Q: What does r2SCAN meta-GGA give for a Zn atom occupying a Sn lattice site (Zn_{Sn}) in rutile stannic oxide (P42/mnm, tetragonal) (total spin moment of 2 μB in the 0 charge state and 1 μB in the -1 charge state) (remark: the same atoms are lower as another defect; this method missed its lab check)?
A: The ε(0/-1) − Ev is 0.18 eV and the Ec − ε(0/-1) is 1.60 eV.

Q: What does HSE06 hybrid DFT give for a Li atom occupying a Ga lattice site (Li_{Ga}) in ordered Ga0.25Al0.75P (P-43m, cubic) (ordered alloy) (remark: not converged with the cell's size)?
A: The ε(0/-1) − Ev is 0.47 eV, the Ec − ε(0/-1) is 1.84 eV, the ε(-1/-2) − Ev is 0.81 eV and the Ec − ε(-1/-2) is 1.49 eV.

Q: What does rev-vdW-DF2 give for OH on Se's site in free-standing monolayer WSe2 (2H) under 2% biaxial compression (remark: such values missed their lab check)?
A: The ε(+1/0) − Ev is 0.93 eV, the Ec − ε(+1/0) is 0.61 eV, the ε(+1/0) vs. vacuum is -4.30 eV, the ε(0/-1) − Ev is 1.54 eV, the Ec − ε(0/-1) is 0.01 eV and the ε(0/-1) vs. vacuum is -3.70 eV.

Task: estimate the HSE06 hybrid DFT result for a C atom occupying an O lattice site (C_{O}) in hafnium orthosilicate (HfSiO4) (I41/amd, tetragonal) (remark: the host's gap may be too narrow).
Answer: ε(+1/0) − Ev 2.90 eV and Ec − ε(+1/0) 4.35 eV

Task: estimate the HSE06 hybrid DFT result for Cd on Si's site in beta-Si3N4 (P63/m) (remark: a charge may not be stable; the host's gap may be too narrow).
Answer: ε(+1/0) − Ev 0.01 eV and Ec − ε(+1/0) 5.76 eV

Task: estimate the DD-RSH-CAM result for an Ir atom occupying a Zn lattice site (Ir_{Zn}) in ordered Mg0.5Zn0.5O (Pmc21, orthorhombic) (ordered alloy) (remark: spin-orbit coupling matters here, and is left out; less sure for a partly filled d or f shell; the host's gap may be too wide).
Answer: ε(+3/+2) − Ev 1.72 eV, Ec − ε(+3/+2) 4.01 eV, ε(+2/+1) − Ev 2.75 eV, Ec − ε(+2/+1) 2.98 eV, ε(+1/0) − Ev 3.92 eV and Ec − ε(+1/0) 1.81 eV

Task: estimate the HISS result for Au on Si's site next to interstitial Mn in diamond cubic Si (Fd-3m) (net spin 4 μB at charge 0 and 5 μB at charge -1) (remark: this method missed its lab check).
Answer: ε(0/-1) − Ev 0.98 eV and Ec − ε(0/-1) 0.44 eV

Task: estimate the r2SCAN meta-GGA result for Mg on Al's site next to a vacancy of O in alpha-Al2O3 (R-3c) (net spin 0 μB at charge +1 and 1 μB at charge 0) (remark: this method missed its lab check).
Answer: ε(+1/0) − Ev 3.07 eV and Ec − ε(+1/0) 4.09 eV

Task: estimate the DD-RSH-CAM result for an Ag atom occupying a Si lattice site (Ag_{Si}) in zircon (ZrSiO4) (remark: less sure for a partly filled d or f shell).
Answer: ε(+2/+1) − Ev 2.40 eV, Ec − ε(+2/+1) 5.60 eV, ε(+1/-1) − Ev 2.67 eV, Ec − ε(+1/-1) 5.33 eV, ε(-1/-2) − Ev 3.33 eV and Ec − ε(-1/-2) 4.66 eV

Q: What does DD-RSH-CAM give for a Hf atom occupying a Zn lattice site (Hf_{Zn}) in ordered ZnSe0.25S0.75 (P-43m, cubic) (ordered alloy) (remark: spin-orbit coupling matters here, and is left out; less sure for a partly filled d or f shell)?
A: The ε(+2/+1) − Ev is 2.38 eV, the Ec − ε(+2/+1) is 1.32 eV, the ε(+1/0) − Ev is 3.13 eV, the Ec − ε(+1/0) is 0.58 eV, the ε(0/-1) − Ev is 3.50 eV and the Ec − ε(0/-1) is 0.21 eV.

Task: estimate the r²SCAN with HSE06 band edges result for a Br atom occupying a F lattice site (Br_{F}) in calcium fluoride (CaF2) (Fm-3m, cubic) (remark: a charge may not be stable; the host's gap may be too narrow; the carriers probably lie mostly on the host's atoms).
Answer: ε(0/-1) − Ev 9.39 eV and Ec − ε(0/-1) 0.06 eV

Q: What does HSE06 hybrid DFT give for a Pt atom occupying an Al lattice site (Pt_{Al}) in ordered In0.125Al0.875N (Cm, monoclinic) (alloy with ordered site occupancy, 2a crystallographic site with 4 adjacent nitrogen atoms, 1.91 Å away on average) (remark: spin-orbit coupling matters here, and is left out; less sure for a partly filled d or f shell; the host's gap may be too narrow)?
A: The ε(+2/+1) − Ev is 0.39 eV, the Ec − ε(+2/+1) is 4.15 eV, the ε(+1/0) − Ev is 1.32 eV, the Ec − ε(+1/0) is 3.22 eV, the ε(0/-1) − Ev is 2.44 eV and the Ec − ε(0/-1) is 2.10 eV.

Q: What does r²SCAN with HSE06 band edges give for Ir on Ga's site in Ga3AlP4 (P-43m) (an ordered alloy) (remark: spin-orbit coupling matters here, and is left out; less sure for a partly filled d or f shell; a lower state may be missing)?
A: The ε(+1/0) − Ev is 0.78 eV, the Ec − ε(+1/0) is 1.51 eV, the ε(0/-1) − Ev is 1.34 eV and the Ec − ε(0/-1) is 0.94 eV.

Task: estimate the r2SCAN meta-GGA result for a W atom occupying an Al lattice site (W_{Al}) in aluminum nitride (AlN) (total spin moment of 0 μB in the +3 charge state and 1 μB in the +2 charge state) (remark: this method missed its lab check).
Answer: ε(+3/+2) − Ev 1.18 eV and Ec − ε(+3/+2) 3.72 eV

Q: What does r2SCAN meta-GGA give for a Rh atom occupying a Ga lattice site (Rh_{Ga}) in gallium(III) arsenide (GaAs) (total spin moment of 2 μB in the 0 charge state and 3 μB in the -1 charge state) (remark: the spin is unsure; this method missed its lab check)?
A: The ε(0/-1) − Ev is 0.57 eV and the Ec − ε(0/-1) is 0.38 eV.

Q: What does DD-r²SCAN give for a W interstitial defect (W_{i}) in m-hafnium dioxide (total spin moment of 0 μB in the 0 charge state and 1 μB in the -1 charge state) (remark: the spin is unsure)?
A: The ε(0/-1) − Ev is 5.53 eV and the Ec − ε(0/-1) is 1.05 eV.